Computed values

Q: What does B3LYP-D4/C-PCM give for the aqueous cleavage of the Al-O bond of Al(OH)2(H2O)-OSi(OH)3 (a cluster model of a silicate of Al) by HF2⁻ with NH4⁺ (3 further explicit waters, etchant at 1 mol/L, its parts already together, a path on which the metal first binds the new group) (remark: this method missed its lab check; the metal has fewer neighbors than in many solids, so may react far more easily than its film; the metal may hold too few waters; ωB97M-V's barriers on metals are below measured ones; forms with a further bridge, which can be much lower, were left out)?
A: The free-energy increase ΔG at 25 °C between the two states identified by ωB97M-V as setting the barrier is 61.4 kJ mol⁻¹.

Task: estimate the PBEsol ΔSCF on r2SCAN+rVV10 geometries result for a C atom (bonded to 2 H, C and S) of intact adsorbed HexSH on pristine Mo(110) (coverage 0.89 per nm²) (remark: its lab check passed, but had no case like this; at best metastable, as a reacted form is lower).
Answer: C 1s XPS peak position on a Fermi-referenced binding-energy scale calibrated with one measured line 285.16 eV